Calculated properties

am-InGaZnO4, H atom (neighbours Zn at 1.67 Å (which has 3 O), Zn at 1.70 Å (3 O); nearest O at 2.47 and 2.49 Å) at an O vacancy holding one H (charge 0; as H on metal; the missing O was bonded to 2 Ga and 2 Zn; nearest metals Zn at 1.7 Å, Zn at 2.0 Å, Ga at 2.2 Å, Ga at 2.4 Å and Zn at 3.4 Å) by r2SCAN (remark: a learned potential made the glass; this form is never the stable one in HSE06) → s-orbital spin population in the atom's PAW sphere 0.003 electrons
amorphous gallium-zinc oxide (5:1 Ga:Zn), Ga atom (neighbours O at 1.85, 1.88 and 1.90 Å; nearest metal Ga at 3.07 Å; 5.88 Å from the defect) with the most spin in its sphere at an O vacancy (charge +1; the missing O was bonded to 4 Ga; nearest metals Ga at 1.8 Å, Ga at 2.0 Å, Ga at 2.2 Å, Ga at 2.4 Å and Ga at 3.0 Å) by r2SCAN (remark: a learned potential made the glass; this form is never the stable one in HSE06) → s-orbital spin population in the atom's PAW sphere 0.160 electrons, p-electron spin moment of the atom within its PAW sphere 0.117 electrons, nd↑ − nd↓ in the atom's PAW sphere 0.000 electrons
a-In–Ga–Zn–O with cation ratio In:Ga:Zn = 2:3:1, In atom (neighbours O at 2.07, 2.08, 2.11, 2.14 and 2.19 Å; nearest metal Ga at 3.14 Å; 5.97 Å from the defect) at an O vacancy with one H 6.0 Å away (charge 0; as H on metal; the missing O was bonded to 1 In and 2 Ga; the metals nearest to the vacant site are In at 2.0 Å, Zn at 2.2 Å, Ga at 2.5 Å, Ga at 3.0 Å and In at 3.1 Å) by r2SCAN (remark: a learned potential made the glass; this form is never the stable one in HSE06) → s-orbital spin population in the atom's PAW sphere 0.001 electrons, p-electron spin moment of the atom within its PAW sphere -0.002 electrons, nd↑ − nd↓ in the atom's PAW sphere 0.000 electrons